Al4N3P (space group Cmc2_1), O_{N} (site 1 of 2), 1 in 18 by BEEF-vdW => theoretical occupied-unoccupied gap 0.521 eV
silver aluminium sulfide (AgAlS2) (space group P3m1), Ti_{Ag}, 1 in 9 by MS1 => total spin moment per cell 3.001 Bohr magnetons, largest local magnetic moment (spin contribution) 1.801 Bohr magnetons
gamma′-trinickel aluminide, Pb_{Ni}, 8.33% Pb by r2SCAN meta-GGA => total spin moment per cell 0.000 Bohr magnetons, largest local magnetic moment (spin contribution) 0.000 Bohr magnetons
Y2AgSe (space group Cmcm), (110) surface, 3.9 Å film by HSE06 hybrid DFT => theoretical band gap Eg 0.0 eV
Hf4Fe (space group I4/m) by MGGAC => net magnetization 0.1 μB/atom
Au (space group Im-3m), Ni substituting for Au, 6.25% Ni by r2SCAN-L => DOS near EF (about ±0.4 eV) 0.415 states/eV per atom
RuWNiCuAl4 (space group Fmm2) by DFT (PBEsol) => E_form -0.4 eV per atom
K2NaSbO4 (space group I-4), (100) surface, 12.2 Å film by DFT (PBEsol) => E_vac − E_CBM 3.5 eV
CePt3B (space group Pm-3m) by DFT (PBEsol) => net magnetization 0.1 μB/atom
Ga3Al5P6As2 (space group Pm), V_{P}^{0} (site 1 of 6), 32-atom cell by r2SCAN meta-GGA => total spin moment per cell 0.996 Bohr magnetons, largest local magnetic moment (spin contribution) 0.115 Bohr magnetons
Mg4Rh8Al3Si (space group Pm-3m) by r2SCAN meta-GGA => crystallographic density Dx 7.854 g/cm^3, mean nearest-neighbor separation 2.586 Å, lattice parameter along the a axis 6.015 Å, mean Si–neighbor distance (8 nearest neighbors) 2.568 Å, mean Al–neighbor distance (8 nearest neighbors) 2.617 Å
Na2FeSe2 (space group Ibam) by r2SCAN+rVV10 (remark: not the ground state) => largest local magnetic moment (spin contribution) 3.390 Bohr magnetons
Rb4Au2O (0 1 0) (space group C2/m), 10.8 Å film by mBEEF => VBM depth below vacuum 2.9 eV
zirconium trisulfide (ZrS3) (space group P2_1/m), Ge_{S} (site 2 of 3), 1 in 24 by PET-OMat-S+D3(BJ) (machine-learned potential) => ΔE_sub 1.8 eV
Sn3S4Se2 (space group R3) by DFT-LDA => conduction-band effective mass 0.40 m₀
Cs3MnH5 (space group I4/mcm), Li_{i}^{0}, 36-atom cell by HISS => theoretical widest DOS gap near the Fermi level EF 3.091 eV, theoretical occupied-unoccupied gap 0.445 eV, total spin moment per cell 19 Bohr magnetons, largest local magnetic moment (spin contribution) 3.818 Bohr magnetons
WFe2Ni (space group I-4m2), Ta_{W}, 1 in 8 by r2SCAN meta-GGA => DOS near EF (about ±0.4 eV) 0.683 states/eV per atom, spin polarization ratio near the Fermi energy -40.09 %, total spin moment per cell 26.64 Bohr magnetons, largest local magnetic moment (spin contribution) 2.337 Bohr magnetons
Ca2SnTe3 (space group P-3m1), (11-20) surface, 13.4 Å film by MS1 (remark: doubtful: it includes the strain energy of another functional's geometry) => E_surf 0.5 J m⁻²
HfZr2NbN4 (1 1 0) (space group P4/mmm), 9.0 Å film by r2SCAN meta-GGA => DOS near EF (about ±0.2 eV) 0.307 states/eV per atom
Mg6ZrO8 (space group Fm-3m) by DD-r2SCANH => theoretical widest DOS gap near the Fermi level EF 8.117 eV, theoretical occupied-unoccupied gap 8.117 eV
TiHfPd6 (space group P4/mmm) by mBEEF => DOS near EF (about ±0.4 eV) 0.599 states/eV per atom
BaCaSn2O6 (space group Pmn2_1), N_{O} (site 1 of 4), 1 in 24 by RS-DDH => theoretical occupied-unoccupied gap 3.182 eV, total spin moment per cell 1 Bohr magnetons, largest local magnetic moment (spin contribution) 0.745 Bohr magnetons
Nb2TiC3 (space group C2/m), Ti_{Nb}^{0} (site 2 of 3), 36-atom cell, from the pure elements by DFT (PBEsol) => defect formation energy -0.6 eV
Sn6GaGe8C3 (space group Cm), close pair by r2SCAN meta-GGA => DOS near EF (about ±0.4 eV) 0.117 states/eV per atom